SevenNet-l3i5 (machine-learned potential) predicts that LiTlI$_2$ in Cmcm (remark: doubtful: the cell is unstable against strain in DFT) has a shear modulus (Hill average) of 4.10 GPa, a Young's modulus (Hill average) of 11.27 GPa, a Poisson's ratio (Hill average) of 0.374, a longitudinal speed of sound in a polycrystal of 2.004 km/s, a transverse speed of sound in a polycrystal of 0.900 km/s and an elastic Debye temperature of 89.80 K. SG4 gives Al3B3As4Sb2 in P3m1 a shear modulus (Hill average) of 39.49 GPa, a Young's modulus (Hill average) of 102.2 GPa, an elastic constant C11 of 131.7 GPa, an elastic constant C12 of 43.47 GPa, an elastic constant C13 of 53.43 GPa and an elastic constant C33 of 195.4 GPa.